First-principles data

Q: What does HSE06 (relaxed in HSE06) give for the nitrogen-on-oxygen substitutional defect in InGaZnO4 (amorphous, 3 K/ps cooling) (O site with d(O–Zn) = 1.97 Å and d(O–In) = 2.10, 2.27, 2.45 Å in the defect-free cell) (remark: a learned potential made the glass; not checked against measurements, and a related check on crystals missed; one site in one model)?
A: The transition level below conduction band (+1/0) is 0.90 eV, the transition level below conduction band (0/-1) is 0.77 eV, the transition level above valence band (+1/-1) is 1.76 eV, the transition level above valence band (+1/0) is 1.70 eV and the transition level above valence band (0/-1) is 1.83 eV.